Calculated properties

At the r²SCAN+rVV10 level, Zr2TeBr6 (C2/m) shows a first-step mass loss due to Br release of 15.2 %.

According to r²SCAN+rVV10, Cs2PdBr4 (cesium tetrabromopalladate) (P4/mmm) has a first-step mass loss due to Br release of 23.1 %.

At the r²SCAN+rVV10 level, CsSnBr3 (cesium tin tribromide) (C2/m) shows a first-step mass loss due to Br release of 24.4 %.

At the r²SCAN+rVV10 level, Zr2MgBr6 (P-3m1) shows a first-step mass loss due to Br release of 23.3 %.